Simulation summary

Zr3GeO (Cmcm) by r²SCAN → product of λ and the phonons' mean square energy in r2SCAN, with any correction for spin-orbit coupling 247 meV², logarithmic mean energy of the phonons that couple in r2SCAN, with any correction for spin-orbit coupling 20.9 meV
Ba3ZnGa (Cmcm) by r²SCAN → product of λ and the phonons' mean square energy in r2SCAN, with any correction for spin-orbit coupling 26 meV², logarithmic mean energy of the phonons that couple in r2SCAN, with any correction for spin-orbit coupling 7.3 meV
Cu8Si (I4/mmm) by r²SCAN → product of λ and the phonons' mean square energy in r2SCAN, with any correction for spin-orbit coupling 113 meV², logarithmic mean energy of the phonons that couple in r2SCAN, with any correction for spin-orbit coupling 17.6 meV
Sc3SiSe2 (C2/c) by r²SCAN → product of λ and the phonons' mean square energy in r2SCAN, with any correction for spin-orbit coupling 147 meV², logarithmic mean energy of the phonons that couple in r2SCAN, with any correction for spin-orbit coupling 23.0 meV
HfTaSe (P4/nmm) by Eliashberg theory (on r2SCAN's linear response, with PBEsol's spin-orbit correction) → product of λ and the phonons' mean square energy in r2SCAN, with any correction for spin-orbit coupling 178 meV², logarithmic mean energy of the phonons that couple in r2SCAN, with any correction for spin-orbit coupling 13.8 meV
Sc2O (I4_1/amd) by r²SCAN → product of λ and the phonons' mean square energy in r2SCAN, with any correction for spin-orbit coupling 293 meV², logarithmic mean energy of the phonons that couple in r2SCAN, with any correction for spin-orbit coupling 27.0 meV, thermodynamic critical field at 0 K 0 mT
CrB-type YSi (Cmcm) by r²SCAN → product of λ and the phonons' mean square energy in r2SCAN, with any correction for spin-orbit coupling 181 meV², logarithmic mean energy of the phonons that couple 22.6 meV
Li5Ca3Ag2 (P4/mbm) by r²SCAN → product of λ and the phonons' mean square energy in r2SCAN, with any correction for spin-orbit coupling 117 meV², logarithmic mean energy of the phonons that couple 11.5 meV